DFT results

r2SCAN gives LuScTa2O8 in C2 a ρ of 8.606 g/cm^3, a mean nearest-neighbour (NN) spacing of 1.946 angstrom, an a of 6.831 angstrom, a b of 10.71 angstrom, a c of 4.979 angstrom and a conventional unit cell angle β of 131.2 degrees. r2SCAN gives VFe2 in I4/mmm (remark: doubtful) a ρ of 7.330 g/cm^3, a mean nearest-neighbour (NN) spacing of 2.518 angstrom, an a of 2.942 angstrom, a c of 8.516 angstrom and an average distance from the Fe site to its 8 nearest neighbors of 2.518 angstrom. r2SCAN gives IrAgCuGa in F-43m a ρ of 12.76 g/cm^3, a mean nearest-neighbour (NN) spacing of 2.636 angstrom, an a of 6.087 angstrom and an average distance from the Ag site to its 8 nearest neighbors of 2.636 angstrom. r2SCAN predicts that Cd8Se3Te5 in P3m1 has a ρ of 5.614 g/cm^3, a mean nearest-neighbour (NN) spacing of 2.736 angstrom, an a of 4.524 angstrom, a c of 29.60 angstrom and an average distance from the Cd site to its 4 nearest neighbors of 2.774 angstrom. r2SCAN predicts that AgSn4 in Ccce has a ρ of 7.513 g/cm^3, a mean nearest-neighbour (NN) spacing of 2.910 angstrom, an a of 6.468 angstrom, a b of 12.29 angstrom, a c of 6.484 angstrom and an average distance from Ag to its 8 nearest neighbors of 2.910 angstrom. r2SCAN predicts that ScGe2TaO6 in Amm2 has a ρ of 5.798 g/cm^3, a mean nearest-neighbour (NN) spacing of 1.911 angstrom, an a of 7.905 angstrom, a b of 5.837 angstrom, a c of 5.799 angstrom and an average distance from the Ge site to its 3 nearest neighbors of 2.008 angstrom. r2SCAN predicts that B1 zirconium carbide (biaxial ε∥ = +1.5%, (110) plane) has a ρ of 6.411 g/cm^3, a mean nearest-neighbour (NN) spacing of 2.365 angstrom, a minimum first-shell coordination distance d_min of C of 2.365 angstrom, a maximum first-shell C–neighbour separation r_max of 2.391 angstrom and an out-of-plane strain ε⊥ for the (110) orientation of -0.730 %. Measurements on unstrained ZrC (fcc, Fm-3m) find a density of 6.56 g/cm³. r2SCAN gives Ta2AsP in Cm a ρ of 11.74 g/cm^3, a mean nearest-neighbour (NN) spacing of 2.545 angstrom, an a of 12.04 angstrom, a b of 3.376 angstrom, a c of 6.777 angstrom and a conventional unit cell angle β of 106.2 degrees. HSE06 predicts that NaAgPtCl6 in P312 has a ρ of 3.790 g/cm^3, a mean nearest-neighbour (NN) spacing of 2.442 angstrom, an a of 6.703 angstrom, a c of 6.065 angstrom and a mean radius of the first coordination shell around the chlorine site of 2.323 angstrom. r2SCAN gives AgAu3In8 in Pm-3m a ρ of 9.385 g/cm^3, a mean nearest-neighbour (NN) spacing of 2.853 angstrom, an a of 6.590 angstrom, an average distance from Au to its 8 nearest neighbors of 2.853 angstrom and an average distance from Ag to its 8 nearest neighbors of 2.854 angstrom. r2SCAN predicts that CdAgRhH6 in F-43m has a ρ of 6.732 g/cm^3, a mean nearest-neighbour (NN) spacing of 1.822 angstrom, an a of 6.874 angstrom and an average distance from the Cd site to its 12 nearest neighbors of 2.431 angstrom. r2SCAN predicts that HfScAu8Zn2 in P-1 has a ρ of 15.30 g/cm^3, a mean nearest-neighbour (NN) spacing of 2.772 angstrom, an a of 4.997 angstrom, a b of 6.990 angstrom, a c of 7.115 angstrom and an average distance from Hf to its 10 nearest neighbors of 2.870 angstrom. r2SCAN gives Mg2GeO4 (magnesium orthogermanate) in I-42m a ρ of 3.298 g/cm^3, a mean nearest-neighbour (NN) spacing of 1.819 angstrom, an a of 4.855 angstrom, a c of 7.913 angstrom and an average distance from the Mg site to its 4 nearest neighbors of 1.983 angstrom. When Mg2GeO4 (olivine, Pnma) is measured, the density is 4.029 g/cm³ (single crystal, 298 K). r2SCAN+D3(BJ) predicts that Hf2ZrS6 in P-31m has a ρ of 5.287 g/cm^3, a mean nearest-neighbour (NN) spacing of 2.538 angstrom, an a of 6.298 angstrom, a c of 5.856 angstrom, an average distance from Hf to its 6 nearest neighbors of 2.535 angstrom and an average distance from Zr to its 6 nearest neighbors of 2.561 angstrom. HSE06 gives CdZnSSe in P-6m2 a ρ of 6.046 g/cm^3, a mean nearest-neighbour (NN) spacing of 2.674 angstrom, an a of 3.807 angstrom, a c of 12.64 angstrom and an average distance from the Zn site to its 6 nearest neighbors of 2.641 angstrom. r2SCAN gives Rb4RuO4 in C2/m a ρ of 4.404 g/cm^3, a mean nearest-neighbour (NN) spacing of 2.296 angstrom, an a of 9.673 angstrom, a b of 6.481 angstrom, a c of 6.359 angstrom and a conventional unit cell angle β of 106.5 degrees.